{"formula": "tantalum(III) nitride", "sg": "#187", "case": "unsupported (0001) film with a thickness of 1.01 nm, made, 7 atomic layers, both faces Ta-terminated, 300 K, current along [1-100]", "xc": "PBEsol + non-self-consistent spin-orbit coupling on rescaled r2SCAN geometries", "remark": "not checked against measurements; functionals differ widely on its moments", "ballistic conductance per width (Fermi level shifted by -0.2 eV) [G₀/nm]": 9.97, "ballistic conductance per width (Fermi level shifted by -0.1 eV) [G₀/nm]": 9.13, "ballistic conductance per width (Fermi level shifted by +0.1 eV) [G₀/nm]": 6.92, "ballistic conductance per width (Fermi level shifted by +0.2 eV) [G₀/nm]": 5.68}
{"formula": "zirconium(III) nitride", "sg": "#225", "case": "unsupported (100) film with a thickness of 1.15 nm, made, 5 atomic layers, 300 K, current along [011]", "xc": "RPBE on rescaled r2SCAN geometries", "remark": "not checked against measurements", "ballistic conductance per width (Fermi level shifted by -0.2 eV) [G₀/nm]": 14.4, "ballistic conductance per width (Fermi level shifted by -0.1 eV) [G₀/nm]": 14.9, "ballistic conductance per width (Fermi level shifted by +0.1 eV) [G₀/nm]": 15.4, "ballistic conductance per width (Fermi level shifted by +0.2 eV) [G₀/nm]": 15.2}
{"formula": "niobium disilicide", "sg": "#180", "case": "unsupported (0001) film with a thickness of 0.66 nm, made, 3 atomic layers, 300 K, current along [11-20]", "xc": "r²SCAN", "remark": "not checked against measurements", "ballistic conductance per width [G₀/nm]": 4.98, "ballistic conductance per cross-sectional area [×10¹⁵ S/m²]": 0.586, "ratio to the bulk's ballistic conductance per area": 1.64, "ratio to the bulk's conductivity (at the same constant relaxation time)": 1.37}
{"formula": "iridium", "sg": "#225", "case": "unsupported (110) film with a thickness of 0.68 nm, made, 5 atomic layers, with 9.5 H atoms/nm² adsorbed in an ordered layer on the top face, 300 K, current along [1-10]", "xc": "PBEsol on rescaled r2SCAN geometries", "remark": "not checked against measurements; functionals differ widely on its moments", "ballistic conductance per width [G₀/nm]": 15.0, "ballistic conductance per cross-sectional area [×10¹⁵ S/m²]": 1.71, "ratio to the bulk's ballistic conductance per area": 0.838, "ratio to the bulk's conductivity (at the same constant relaxation time)": 0.491, "ratio to the clean film's ballistic conductance (along the same crystal direction)": 0.972}
{"formula": "molybdenum monophosphide", "sg": "#187", "case": "unsupported (0001) film with a thickness of 0.8 nm, made, 5 atomic layers, both faces Mo-terminated, with 5.5 H atoms/nm² adsorbed in an ordered layer on the top face, 300 K, current along [11-20]", "xc": "RPBE on rescaled r2SCAN geometries", "remark": "not checked against measurements; functionals differ widely on its moments", "ballistic conductance per width (Fermi level shifted by -0.2 eV) [G₀/nm]": 7.42, "ballistic conductance per width (Fermi level shifted by -0.1 eV) [G₀/nm]": 7.90, "ballistic conductance per width (Fermi level shifted by +0.1 eV) [G₀/nm]": 5.43, "ballistic conductance per width (Fermi level shifted by +0.2 eV) [G₀/nm]": 5.04}
{"formula": "elemental rhodium", "sg": "#225", "case": "unsupported (111) film with a thickness of 0.22 nm, made, 1 atomic layer, 300 K, current along [10-1]", "xc": "PBEsol on rescaled r2SCAN geometries", "remark": "not checked against measurements", "ballistic conductance per width (Fermi level shifted by -0.2 eV) [G₀/nm]": 9.61, "ballistic conductance per width (Fermi level shifted by -0.1 eV) [G₀/nm]": 9.56, "ballistic conductance per width (Fermi level shifted by +0.1 eV) [G₀/nm]": 9.63, "ballistic conductance per width (Fermi level shifted by +0.2 eV) [G₀/nm]": 8.97}
{"formula": "tungsten monocarbide", "sg": "#187", "case": "unsupported (0001) film with a thickness of 0.71 nm, made, 5 atomic layers, both faces W-terminated, 300 K, current along [11-20]", "xc": "PBEsol on rescaled r2SCAN geometries", "remark": "not checked against measurements", "ballistic conductance per width (Fermi level shifted by -0.2 eV) [G₀/nm]": 6.03, "ballistic conductance per width (Fermi level shifted by -0.1 eV) [G₀/nm]": 5.99, "ballistic conductance per width (Fermi level shifted by +0.1 eV) [G₀/nm]": 5.70, "ballistic conductance per width (Fermi level shifted by +0.2 eV) [G₀/nm]": 5.50}
{"formula": "cobalt disilicide", "sg": "#225", "case": "unsupported (111) film with a thickness of 0.51 nm, made, 5 atomic layers, both faces Si-terminated and cut 1.53 Å above the next Si layer, 300 K, current along [1-21]", "xc": "RPBE on rescaled r2SCAN geometries", "remark": "not checked against measurements", "ballistic conductance per width [G₀/nm]": 5.86, "ballistic conductance per cross-sectional area [×10¹⁵ S/m²]": 0.876, "ratio to the bulk's ballistic conductance per area": 1.10, "ratio to the bulk's conductivity (at the same constant relaxation time)": 0.935}